{"formula": "beryllium telluride (BeTe)", "sg": "F-43m", "case": "carriers: both", "xc": "a model fitted to full electron-phonon transport (PBEsol, on bands fitted to HSE06's, with spin-orbit coupling)", "p-type PF_max (averaged over directions, model fitted to full electron-phonon matrix elements) [μW/(cm K²)]": 29}